First-principles data

At the optB88-vdW level, orthorhombic GeS [Pnma] (+3% shear strain between [010] and [100]) shows a lowest zone-centre optic mode frequency (negative when imaginary) of 40.18 cm^-1.
According to PBEsol, TiGeO<sub>4</sub> [I-4m2] has a lowest zone-centre optic mode frequency (negative when imaginary) of 187.2 cm^-1, an orientationally averaged electronic relative permittivity ε<sub>r</sub>,∞ of 5.337, a directionally averaged long-wavelength refractive index of 2.310 and an extraordinary minus ordinary refractive index of 0.017.